Computed values

Formula  Symmetry  System  Method  V/N [Å³/atom]
Hf<sub>4</sub>Cr<sub>2</sub>ZnCd  Pmmm  superlattice with 2/2 periodicity  r2SCAN+rVV10  17.8